{"formula": "Hf3Co2NiSi3", "sg": "P3m1", "case": "neutral Hf vacancy (next to 3 Co, 1 Ni and 6 Si), 36-atom cell, from the pure elements", "xc": "PET-OMat-S (machine-learned potential)", "E_form [eV]": 2.6}
{"formula": "cubic RuAl12", "sg": "Im-3", "case": "neutral carbon interstitial defect, Al-rich environment, 26 atoms per supercell", "xc": "HSE", "remark": "doubtful: it includes the strain energy of another functional's geometry", "E_form [eV]": 2.0}
{"formula": "monoclinic Sc2HfNiCu2Al3", "sg": "Cm", "case": "neutral vacancy on the scandium sublattice, 27-atom supercell, referenced to the pure elements", "xc": "GGA-PBEsol", "E_form [eV]": 3.2}
{"formula": "orthorhombic Ga7AlSb8", "sg": "Pmm2", "case": "neutral vacancy on the gallium sublattice (site 1 of 5), 32-atom supercell, referenced to the pure elements", "xc": "r2SCAN+D3(BJ)-ATM+SOC", "remark": "doubtful: it includes the strain energy of another functional's geometry", "E_form [eV]": 2.4}
{"formula": "tetragonal Zr7TiN8", "sg": "P4/mmm", "case": "neutral vacancy on the nitrogen sublattice (site 4 of 4), 32-atom supercell, referenced to the pure elements", "xc": "r²SCAN", "E_form [eV]": 3.7}
{"formula": "MgY3Pd2CuAl2", "sg": "Amm2", "case": "neutral Cu-on-Pd antisite, 36-atom cell, from the pure elements", "xc": "PET-OMat-S (machine-learned potential)", "E_form [eV]": 1.4}
{"formula": "orthorhombic Ta5Ru6Ni", "sg": "Immm", "case": "neutral nickel on the ruthenium site (next to 1 Ni, 5 Ru and 7 Ta), 24-atom supercell, referenced to the pure elements", "xc": "GGA-PBEsol", "E_form [eV]": 0.5}
{"formula": "W2Se3Te", "sg": "P-6m2", "case": "neutral W vacancy (site 3 of 3), 36-atom cell, from the pure elements", "xc": "rVV10", "remark": "doubtful", "E_form [eV]": 4.1}
{"formula": "HfPt3Se8", "sg": "P-3m1", "case": "neutral Se vacancy (site 4 of 4), 36-atom cell, from the pure elements", "xc": "SevenNet-l3i5 (machine-learned potential)", "remark": "doubtful: it includes the strain energy of another functional's geometry", "E_form [eV]": 0.9}
{"formula": "Ca2LaSe3", "sg": "P-3m1", "case": "neutral Se interstitial, 24-atom cell, from the pure elements", "xc": "r²SCAN", "E_form [eV]": 1.1}
{"formula": "YGa6", "sg": "P4/nbm", "case": "neutral Ga vacancy (3-fold site), 28-atom cell, Ga-rich", "xc": "LDA", "remark": "doubtful: it includes the strain energy of another functional's geometry", "E_form [eV]": 1.2}
{"formula": "trigonal Hf2TaSe3Te3", "sg": "P3m1", "case": "neutral selenium on the tellurium site (site 3 of 3), 36-atom supercell, referenced to the pure elements", "xc": "rVV10", "E_form [eV]": -0.8}
{"formula": "Nb4IrPd3Si4", "sg": "Pm", "case": "neutral Pd-on-Nb antisite (site 2 of 4), 24-atom cell, from the pure elements", "xc": "r²SCAN", "E_form [eV]": 1.0}
{"formula": "rhombohedral MgFeSn2O6", "sg": "R3", "case": "neutral tin on the iron site, 40-atom supercell, referenced to the pure elements", "xc": "r2SCAN+rVV10", "remark": "doubtful: it includes the strain energy of another functional's geometry", "E_form [eV]": 0.7}
{"formula": "orthorhombic La4Pt3Zn", "sg": "Pmm2", "case": "neutral vacancy on the platinum sublattice (site 1 of 3), 32-atom supercell, referenced to the pure elements", "xc": "GGA-PBEsol", "E_form [eV]": 2.2}
{"formula": "monoclinic MgPd4Sb", "sg": "C2/m", "case": "neutral vacancy on the magnesium sublattice, 36-atom supercell, referenced to the pure elements", "xc": "GGA-PBEsol", "E_form [eV]": 2.2}
{"formula": "triclinic As2OS2", "sg": "P1", "case": "neutral vacancy on the oxygen sublattice (site 2 of 2), 30-atom supercell, referenced to the pure elements", "xc": "r2SCAN+D3(BJ)", "E_form [eV]": 2.7}
{"formula": "monoclinic Hf4TaSe10", "sg": "C2/m", "case": "neutral hydrogen interstitial defect, 30-atom supercell, referenced to the pure elements", "xc": "r2SCAN+D3(BJ)", "E_form [eV]": 0.6}
{"formula": "monoclinic Sc3Bi2Se", "sg": "C2/m", "case": "neutral vacancy on the bismuth sublattice (site 3 of 3), 36-atom supercell, referenced to the pure elements", "xc": "HSE", "remark": "doubtful: it includes the strain energy of another functional's geometry", "E_form [eV]": 2.9}
{"formula": "monoclinic WMo3Se2Te6", "sg": "Cm", "case": "neutral selenium on the tellurium site (site 1 of 6), 24-atom supercell, referenced to the pure elements", "xc": "LDA", "remark": "doubtful: it includes the strain energy of another functional's geometry", "E_form [eV]": -0.5}
{"formula": "Cu6CrO8", "sg": "Fm-3m", "case": "neutral H interstitial, 30-atom cell, from the pure elements", "xc": "r²SCAN", "remark": "doubtful: it includes the strain energy of another functional's geometry", "E_form [eV]": -0.1}
{"formula": "orthorhombic Zr2NiSi3", "sg": "Fmmm", "case": "neutral nickel on the silicon site (site 2 of 2), 24-atom supercell, referenced to the pure elements", "xc": "r2SCAN+rVV10", "E_form [eV]": 0.4}
{"formula": "BaMg2AgIn", "sg": "I4mm", "case": "neutral Mg vacancy, 45-atom cell, from the pure elements", "xc": "r²SCAN", "E_form [eV]": 1.1}
{"formula": "monoclinic ZrVO4F", "sg": "C2/m", "case": "neutral vacancy on the fluorine sublattice, 28-atom supercell, referenced to the pure elements", "xc": "MS-B86bl", "remark": "doubtful: it includes the strain energy of another functional's geometry", "E_form [eV]": 3.6}
{"formula": "tetragonal In5GaS8", "sg": "I-4", "case": "neutral vacancy on the indium sublattice (6-fold site), 28-atom supercell, referenced to the pure elements", "xc": "HSE", "remark": "doubtful: it includes the strain energy of another functional's geometry", "E_form [eV]": -0.7}
{"formula": "tetragonal YNb2Al4", "sg": "I4/mmm", "case": "neutral yttrium on the aluminum site, 28-atom supercell, referenced to the pure elements", "xc": "r²SCAN", "E_form [eV]": 2.6}
{"formula": "monoclinic Sn3SiGe4", "sg": "Cm", "case": "neutral vacancy on the tin sublattice (site 1 of 6), 48-atom supercell, referenced to the pure elements", "xc": "PET-OMat-S (machine-learned potential)", "remark": "doubtful: a label or description may not fit the structure that was computed", "E_form [eV]": 1.7}
{"formula": "ScGaN2", "sg": "R-3m", "case": "neutral Ga-on-Sc antisite, 28-atom cell, from the pure elements", "xc": "MACE-MPA-0 (machine-learned potential)", "E_form [eV]": 3.9}
{"formula": "Ti3VC2P2", "sg": "P3m1", "case": "neutral P-on-C antisite (next to 3 Ti and 3 V), 32-atom cell, from the pure elements", "xc": "PET-MAD-S 1.6 (machine-learned potential)", "E_form [eV]": 0.6}
{"formula": "monoclinic CaMgF4", "sg": "C2/c", "case": "neutral copper interstitial defect, 24-atom supercell, referenced to the pure elements", "xc": "WC", "remark": "doubtful: it includes the strain energy of another functional's geometry", "E_form [eV]": 5.2}
{"formula": "HfTiV2Se8", "case": "neutral vacancy on the selenium sublattice (next to 2 Hf and 1 V) in a sheet, 36-atom supercell, referenced to the pure elements", "xc": "r²SCAN", "remark": "doubtful: it includes the strain energy of another functional's geometry", "E_form [eV]": 1.8}
{"formula": "tetragonal Ca2Pt4CuSi3", "sg": "P-4m2", "case": "neutral calcium on the silicon site (4-fold site), 30-atom supercell, referenced to the pure elements", "xc": "PET-OMat-S (machine-learned potential)", "E_form [eV]": 0.8}